## CH4* on Si-terminated NbSi2(10-12) precovered by CH3* at 7.8 nm⁻², lateral cell area: 1.53 nm²
RPBE//rev-vdW-DF2 results
remark: the same calculation in rev-vdW-DF2 missed its lab check on clean surfaces; the surface itself rearranges; may include a further rebuilding of the surface
adsorption energy (negative if bound): 0.08 eV
change in adsorption energy from the clean surface (positive if weaker): 0.03 eV

## SiH2I2 on fluorinated r-TiO2(110) with terminal and bridging F densities of 5.2 and 5.2 nm⁻², molecular adsorbate, areal density 0.87 nm⁻²
rev-vdW-DF2//r2SCAN+rVV10 results
remark: not checked against measurements; the gap nearly closes, so it's sensitive to the cell and method; depends on the slab's thickness; the surface is metastable, as it has a lower form; at best metastable, as a reacted form is lower in r2SCAN+rVV10
adsorption energy (negative if bound): -0.36 eV

## Ru(C6H6)(tmm) adsorbed on Ru(0001) precovered with 3.1 tmm per nm², 1.59 nm² cell, tmm: trimethylenemethane
r2SCAN+rVV10//rev-vdW-DF2 results
remark: the same calculation in rev-vdW-DF2 missed its lab check on clean surfaces
adsorption energy (negative if bound): -0.64 eV

## Si3H8 adsorbed on Si-terminated tetragonal WSi2(112) precovered with 4.8 CH3 per nm², 1.24 nm² cell
RPBE//rev-vdW-DF2 results
remark: the same calculation in rev-vdW-DF2 missed its lab check on clean surfaces
adsorption energy (negative if bound): 0.29 eV
change in adsorption energy from the clean surface (positive if weaker): 0.02 eV

## SiCl4* on Mo3Si(110) (Si-terminated) with 17.7 Mo per nm² pre-adsorbed, lateral cell area: 1.35 nm²
rev-vdW-DF2 results
remark: this method missed its lab check on clean surfaces; an adsorbed state may be short-lived; it may split as it lands
adsorption energy (negative if bound): -0.76 eV

## RuCp2 adsorbed on graphite(0001), molecular adsorbate, areal density 0.77 nm⁻²
rev-vdW-DF2//r2SCAN+rVV10 results
remark: not checked against measurements
adsorption energy (negative if bound): -0.49 eV

## N2 adsorbed on Ir(211) already carrying 9.1 NH adsorbates per square nanometre, lateral cell area: 1.09 nm²
rev-vdW-DF2 results
remark: this method missed its lab check on clean surfaces; the layer rearranges into a higher form than its reference, and a lower one may exist
adsorption energy (negative if bound): -0.32 eV
change in adsorption energy from the clean surface (positive if weaker): 0.67 eV

## adsorbed SiH3CH3 on the Ni-terminated δ-phase Ni2Si(100) slab (lattice parameters b < a < c) with a preadsorbed CH3 coverage of 7.6 nm⁻², lateral cell area: 1.05 nm²
rev-vdW-DF2 results
remark: this method missed its lab check on clean surfaces
adsorption energy (negative if bound): -0.24 eV

## single I atom on RuSi (CsCl type) (110) terminated by both Ru and Si, with 7.2 preadsorbed Cl per nm², lateral cell area: 0.97 nm²
optB88-vdW//rev-vdW-DF2 results
remark: the same calculation in rev-vdW-DF2 missed its lab check on clean surfaces; the layer rearranges into a higher form than its reference, and a lower one may exist
adsorption energy (negative if bound): -2.19 eV
change in adsorption energy from the clean surface (positive if weaker): 0.48 eV

## adsorbed (CH3)2NNH2 on a molybdenum (110) surface already covered with 1.7 ethylbenzene molecules per square nanometer, 1.75 nm² cell, PhEt: ethylbenzene
optB88-vdW//rev-vdW-DF2 results
remark: the same calculation in rev-vdW-DF2 missed its lab check on clean surfaces; the search may have missed a lower arrangement of the layer
adsorption energy (negative if bound): -1.38 eV

## H2 adsorbed on Al/Ni-terminated NiAl(110) precovered with 14.9 H per nm², 0.94 nm² cell
optB88-vdW//rev-vdW-DF2 results
remark: the same calculation in rev-vdW-DF2 missed its lab check on clean surfaces
adsorption energy (negative if bound): -0.10 eV
change in adsorption energy from the clean surface (positive if weaker): -0.04 eV

## aniline adsorbed on AlN(0001), with OH on three in four of the top Al atoms and H2O on the rest, coverage 1.00 per nm², intact
HSE06-D3//r2SCAN+rVV10 results
remark: not checked against measurements; the slab has an unscreened polarization field; the surface is metastable, as it has a lower form
adsorption energy (negative if bound): -0.73 eV

## InMe3 adsorbed on bare Si(111), with adatoms and rest atoms (2×2), molecular adsorbate, areal density 0.65 nm⁻²
HSE06-D3//r2SCAN+rVV10 results
remark: the same calculation in r2SCAN+rVV10 missed its lab check; at best metastable, as a reacted form is lower in r2SCAN+rVV10
adsorption energy (negative if bound): -1.17 eV

## CH4 on GaN(10-10) (F on every top Ga, H on every top N, one each), molecular adsorbate, areal density 1.01 nm⁻²
r2SCAN+rVV10 results
remark: not checked against measurements
adsorption energy (negative if bound): -0.24 eV

## N2H4 adsorbed on the (211) face of rhodium with an existing adlayer of 1.7 acac/nm², 1.78 nm² cell, acac: acetylacetonate
rev-vdW-DF2 results
remark: this method missed its lab check on clean surfaces
adsorption energy (negative if bound): -1.85 eV

## Si2Cl6 adsorbed on bare monoclinic HfO2(001), coverage 0.95 per nm², intact
rev-vdW-DF2//r2SCAN+rVV10 results
remark: not checked against measurements; the surface is metastable, as it has a lower form; at best metastable, as a reacted form is lower in r2SCAN+rVV10
adsorption energy (negative if bound): -2.45 eV

## SiH3(NMe2) adsorbed on fluorinated bixbyite Y2O3(111), with 9.3 F per nm², coverage 0.52 per nm², intact
r2SCAN+rVV10 results
remark: not checked against measurements; one of several forms of this termination
adsorption energy (negative if bound): -1.16 eV

## Ni(CH2CHCH2)2 adsorbate on a Ni/Si-terminated NiSi(010) slab (bulk axes b < a < c)
optB88-vdW//rev-vdW-DF2 results
remark: the same calculation in rev-vdW-DF2 missed its lab check; some starts fell apart, so it may be short-lived
adsorption energy (negative if bound): -3.36 eV
formation energy (against Ni(s), CH4(g) and H2(g)): 3.91 eV

## C2H6 adsorbed on hydroxylated wurtzite ZnO(0001), with 5.6 bridging OH per nm², coverage 0.92 per nm², intact
RPBE-D3//r2SCAN+rVV10 results
remark: not checked against measurements; the slab has an unscreened polarization field
adsorption energy (negative if bound): -0.39 eV

## SiH3CH3* on TaSi2(10-12) (Si-terminated) with 6.5 I per nm² pre-adsorbed, lateral cell area: 1.53 nm²
r2SCAN+rVV10//rev-vdW-DF2 results
remark: the same calculation in rev-vdW-DF2 missed its lab check on clean surfaces; the surface itself rearranges; an adsorbed state may be short-lived
adsorption energy (negative if bound): -0.28 eV

## O2 on unpassivated Ge(111) (2×2) with adatoms and rest atoms, molecular adsorbate, areal density 0.60 nm⁻²
r2SCAN+rVV10 results
remark: this method missed its lab check; at best metastable, as a reacted form is lower in r2SCAN+rVV10; a bond of the surface opens
adsorption energy (negative if bound): -0.80 eV

## CH3CN adsorbed on Al/Co-terminated CoAl(110) precovered with 14.3 Al per nm², 0.91 nm² cell
rev-vdW-DF2 results
remark: this method missed its lab check on clean surfaces
adsorption energy (negative if bound): -1.39 eV
change in adsorption energy from the clean surface (positive if weaker): 0.78 eV

## SiH3(NMe2) adsorbed on β-Si3N4(0001) with 6.0 Si-H and 6.0 NH per nm², molecular adsorbate, areal density 0.67 nm⁻²
ωB97M-V//r2SCAN+rVV10 results
remark: not checked against measurements
adsorption energy (negative if bound): -0.56 eV

## TaI5* on Al-terminated Al3Ta(110) precovered by CH3* at 7.2 nm⁻², lateral cell area: 1.4 nm²
RPBE//rev-vdW-DF2 results
remark: the same calculation in rev-vdW-DF2 missed its lab check on clean surfaces; the layer has a lower arrangement that the search missed
adsorption energy (negative if bound): 0.49 eV